PBEsol gives a (110)-oriented CaF2-type nickel disilicide surface (11.5 Å thick) an average distance from each atom to its closest neighbor of 2.297 Å, a distance between the top and bottom atomic planes of the slab of 9.549 Å and a shortest interatomic distance of 2.257 Å.
PBEsol predicts that a (112̄0)-oriented NiTeSe surface (P3m1) (3.7 Å thick) has an average distance from each atom to its closest neighbor of 2.342 Å, a distance between the top and bottom atomic planes of the slab of 2.252 Å and a shortest interatomic distance of 2.320 Å.
PBE predicts that a (110)-oriented TiVSi₄ surface (F222) (8.1 Å thick) has an average distance from each atom to its closest neighbor of 2.471 Å, a distance between the top and bottom atomic planes of the slab of 7.105 Å and a shortest interatomic distance of 2.418 Å.
PBE predicts that a slab cut parallel to the (010) plane of ordered W₀.₅Mo₀.₅Si₂ (approximately 8 Å in thickness, {001}-oriented in the parent tetragonal frame, aluminum in place of the outermost silicon) has an average distance from each atom to its closest neighbor of 2.606 Å, a vertical height h between the lowest and highest atoms of 6.637 Å and a nearest-neighbor distance between a substituted site and the rest of the film of 2.641 Å.